Calculated properties

Sr3Mn4Hg2P6 (C2/m) by HSE -> calculated band gap 0.79 eV